crystal; symmetry; functional; lowest optical-branch frequency at the BZ center (negative for an imaginary mode) [cm^-1]
LiScPb₂O₆; R3; SevenNet-0+D3(BJ) (machine-learned potential); 108.9
Mn₈Ge; I4/mmm; PET-OMat-S (machine-learned potential); -68.77